Formula; Symmetry; Case; Theory; Result
GeHfCSn; R3m; -; DFT-PBEsol; ΔHf 0.45 eV atom⁻¹
SbScAl2O6; R3; -; DFT (r2SCAN); CBM effective mass 0.80 mₑ
LiLaIn₆; P4/mmm, tetragonal; uniaxially strained by +2% along [110]; DFT-PBEsol; electronic DOS in a window of about ±0.2 eV centered on the Fermi energy 0.487 states/eV per atom
MgZn₂O₃; I-4m2, tetragonal; biaxial ε∥ = +2.4%, (001) plane; revPBE; mean atomic volume 12.7 Å³/atom
In₃GaSe₄; P3m1, trigonal; -; PBE+D3(BJ); calculated minimum vertical band gap 0.319 eV
CuCdGaO₃; P3m1, trigonal; at 12 GPa; DFT (r2SCAN); "unit-cell parameter a 2.999 Å; lattice parameter c 8.014 Å; density 7.812 g/cm^3; mean nearest-neighbour distance 2.066 Å; d_min(O–first shell) 1.975 Å; maximum first-shell bond length around oxygen 2.251 Å"
delta-Pd₂Al₃; -; biaxial ε∥ = -3%, (11-20) plane; DFT-PBE; electronic DOS in a window of about ±0.2 eV centered on the Fermi energy 0.233 states/eV per atom
In₆GaSb₇; R3m, rhombohedral; biaxial ε∥ = -1.6%, (0001) plane; DFT-PBE; "unit-cell parameter a 4.578 Å; lattice parameter c 80.48 Å; density 5.495 g/cm^3; mean nearest-neighbour distance 2.809 Å; d_min(Ga–first shell) 2.698 Å; maximum first-shell bond length around gallium 2.765 Å"